Computed values

According to ωB97X-D3(BJ), gaseous Pd(OH)(dmap)⁺ (doublet, cation of: (1-dimethylamino-2-propoxo)(hydroxo)palladium) (remark: the ion is at best metastable) has a shortest Pd-O distance (center to ligand) of 1.850 Å, a longest Pd-O distance (center to ligand) of 1.880 Å, a Pd-N distance of 2.013 Å, a smallest N-Pd-O angle of 87 degrees, a largest N-Pd-O angle of 91 degrees and a O-Pd-O angle of 176 degrees.